First-principles data

With LAK on r2SCAN geometries, we obtain for an O atom (bonded to 2 In and 1 Ga; to 3 In and 1 Ga without the defect; 2.88 Å from the defect) at interstitial H (charge -1; as a hydroxyl; nearest metals Zn at 2.4 Å, Ga at 2.4 Å, Ga at 2.5 Å, Ga at 2.6 Å and In at 2.7 Å) in a-InGaZnO₄ (low density, 5.53 g/cc) (remark: such values missed their lab check; a learned potential made the glass; metals trap two of the electrons, and in HSE06 such forms are almost never as stable as charge +1; includes a lasting rearrangement of the glass) a ¹⁷O C_Q of 3.89 MHz.